{"formula": "2H-tungsten diselenide", "case": "P_Se-Nb_W complex, 2H polytype, at the measured lattice, charge 0, atom: P with 2 W at 2.38 Å and 1 Nb at 2.43 Å, part of the defect", "xc": "DFT (r2SCAN)", "ground-state q_Bader(P) [e]": -0.61}
{"formula": "P substituted at the Ta position in non-crystalline Ru₃₇Ta₃₇N₂₆", "case": "mean over sites", "xc": "DFT (r2SCAN)", "remark": "a learned potential made the glass", "Bader effective charge of P, positive for electron loss [e]": -0.09, "volume of the Bader basin of P [Å^3]": 15.3, "on-site magnetic moment of P [μB]": 0, "first-neighbour distance of the P atom [Å]": 2.02}
{"formula": "molybdenum disilicide", "sg": "I4/mmm", "case": "point defect Pᵢ, another low site, P next to 4 Si and 3 Mo, host Si displaced off the lattice sites, 0.73 Å from the nearest ideal Si site", "xc": "DFT (r2SCAN)", "QTAIM atomic charge q(P) [e]": -1.45, "Bader atomic volume of phosphorus [Å^3]": 15.0}